Simulation summary

TaVTi₄Ga₂ (#139) / PBEsol / magnetic moment per atom 0.17 μ_B/atom
Pb₃Mg₂S₅ (#166) / rMS-RPBEl / conduction-band effective mass 0.33 m0
MnCo₃Al₂ (#123) / r2SCAN+SOC / DOS within ~0.4 eV of EF 0.578 states/eV per atom / max. atomic spin moment ms 3.208 μ_B / maximum absolute local orbital moment 0.023 μ_B
BiSb₃O₈ (#5), +3% biaxial strain parallel to (001) / PET-OMAD-S (machine-learned potential) / volume 13.3 Å^3/atom